Calculated properties

We ran r2SCAN-D4/SMD//B3LYP-D4 on Si–O bond cleavage in water of the SiON model cluster Si(NH₂)₂(OH)–OSiH₃ by F⁻ accompanied by NH₄⁺ (explicit solvation by 3 extra waters, 1 molar etchant in preassociated form, associative channel) (remark: this method missed its lab check) and found that its G_rel of the 3rd intermediate (adduct, T = 25 °C, zero at isolated reactants) is -35.9 kJ/mol, its ΔG(isolated reactants → Si–O cleavage TS4) at 25 °C is 24.1 kJ/mol and its product-complex free energy at 25 °C, referenced to the free reactants is -7.7 kJ/mol.
We ran r2SCAN-D4/SMD//B3LYP-D4 on Si–O bond scission in Si(OH)F₂-OSiH₃, a molecular model of SiO₂, via acidic hydrolysis with H₃O⁺ in water (extra explicit waters: 2, etchant: 1 M, mechanism: associative) (remark: this method missed its lab check; probably too high, as the hydronium must stay beside the bond) and found that its G_rel of the 3rd intermediate (adduct, T = 25 °C, zero at isolated reactants) is 68.2 kJ/mol, its ΔG(isolated reactants → Si–O cleavage TS4) at 25 °C is 69.8 kJ/mol and its product-complex free energy at 25 °C, referenced to the free reactants is 42.7 kJ/mol.
When the attack of HF on SiF₃-OTi(OH)₃ (a cluster representing titanium silicate) that breaks the Si–O bond in water (extra explicit waters: 3, etchant: 1 M, mechanism: associative) is calculated with ωB97M-V/C-PCM//B3LYP-D4 (remark: this method missed its lab check; includes the metal's uptake of water; the metal may hold too few waters; forms with a further bridge, which can be much lower, were left out), the G_rel of the 3rd intermediate (adduct, T = 25 °C, zero at isolated reactants) is -8.5 kJ/mol, the ΔG of adduct intermediate IM4 with respect to the separate reactants at 25 °C is 4.1 kJ/mol, the G_rel of the 5th TS (Si-O bond scission, T = 25 °C, referenced to separated reactants) is 10.3 kJ/mol and the product-complex free energy at 25 °C, referenced to the free reactants is -8.6 kJ/mol.
We ran PBE0-D3(BJ)/SMD//B3LYP-D4 on the aqueous cleavage of the Si-N bond of Si(NH2)2(OH)-NHSiH3 (a cluster model of silicon nitride) by H3PO4 (3 further explicit waters, etchant at 1 mol/L, associative path) (remark: this method missed its lab check) and found that its G_rel of the 3rd intermediate (adduct, T = 25 °C, zero at isolated reactants) is -40.3 kJ/mol, its Gibbs free energy change at 25 °C from the separated reactants to transition state 4 (in which 3 H transfers occur) is -11.2 kJ/mol, its ΔG of adduct intermediate IM4 with respect to the separate reactants at 25 °C is -54.4 kJ/mol and its G_rel of the 5th TS (Si-N bond scission, T = 25 °C, referenced to separated reactants) is -24.0 kJ/mol.
When the aqueous oxidation of the Ge-Si bond of Ge(SiH3)(OH)2-SiH3 (a cluster model of SiGe) by H2O2 (no further explicit waters, etchant at 1 mol/L, multistep oxidation) is calculated with PBE0-D3(BJ)/SMD//B3LYP-D4 (remark: this method missed its lab check), the G(Int3) − G(separated reactants), bond broken, nothing in its place, 25 °C is 47.4 kJ/mol, the Gibbs energy of the fourth transition state relative to the separated reactants (Ge-O forms, O-O breaks and H transfer, 25 °C) is 88.0 kJ/mol and the product-complex free energy at 25 °C, referenced to the free reactants is -429.1 kJ/mol.
When B–N bond breaking in the BN model cluster B(NH₂)₂–NHB(NH₂)₂ by H₃O⁺ acid hydrolysis in water (extra explicit waters: 3, etchant: 1 M, mechanism: associative) is calculated with ωB97M-V/SMD//B3LYP-D4 (remark: this method missed its lab check), the G_rel of the 3rd intermediate (adduct, T = 25 °C, zero at isolated reactants) is -63.5 kJ/mol, the ΔG of adduct intermediate IM4 with respect to the separate reactants at 25 °C is -17.9 kJ/mol, the free-energy difference at 25 °C (fifth intermediate, an adduct, minus separated reactants) is -44.0 kJ/mol, the Gibbs free energy of TS6 (B-N bond cleavage) relative to the separated reactants at 25 °C is -13.3 kJ/mol and the product-complex free energy at 25 °C, referenced to the free reactants is -41.3 kJ/mol.
We ran ωB97M-V/SMD//B3LYP-D4 on the silicon nitride wet-etch step in which water, aided by NH₃, cleaves the Si-N bond of the model cluster Si(NH₂)F₂-NHSiH₃ in aqueous solution (extra explicit waters: 3, etchant: 1 M, mechanism: associative) (remark: this method missed its lab check) and found that its G_rel of the 3rd intermediate (adduct, T = 25 °C, zero at isolated reactants) is -0.5 kJ/mol, its ΔG of adduct intermediate IM4 with respect to the separate reactants at 25 °C is -6.0 kJ/mol, its free-energy difference at 25 °C (fifth intermediate, an adduct, minus separated reactants) is -32.9 kJ/mol, its Gibbs free energy of TS6 (Si-N bond cleavage) relative to the separated reactants at 25 °C is -16.1 kJ/mol and its product-complex free energy at 25 °C, referenced to the free reactants is -46.6 kJ/mol.
We ran LC-ωPBE-D3(BJ)/SMD//B3LYP-D4 on the aqueous cleavage of the Si-N bond of Si(OSiH3)2(NH2)-NHSiH3 (a cluster model of silicon oxynitride) by F⁻ with NH4⁺ (3 further explicit waters, etchant at 1 mol/L, its parts already together, associative path) (remark: this method missed its lab check) and found that its G_rel of the 3rd intermediate (adduct, T = 25 °C, zero at isolated reactants) is 27.3 kJ/mol, its Gibbs free energy change at 25 °C from the separated reactants to transition state 4 (H-transfer step) is 30.6 kJ/mol, its ΔG of adduct intermediate IM4 with respect to the separate reactants at 25 °C is 21.7 kJ/mol, its ΔG‡ of TS5 measured from the separated reactants (H-transfer step, 25 °C) is 22.9 kJ/mol, its free-energy difference at 25 °C (fifth intermediate, an adduct, minus separated reactants) is -5.5 kJ/mol and its Gibbs free energy of TS6 (Si-N bond cleavage) relative to the separated reactants at 25 °C is 14.0 kJ/mol.